Computed values

## NpAl4 (Imma), (100) facet, film thickness 6.6 Å
GGA-PBEsol results
remark: not the ground state
max. atomic spin moment ms: 3.735 μB

## rhombohedral β-CuCNS, Sn at the Cu position (Sn_Cu), on 1 of 8 sublattice sites
GGA-PBEsol results
remark: doubtful: differences from other cells or methods may come from unequal k-meshes, smearings or other settings
max. atomic spin moment ms: 0.099 μB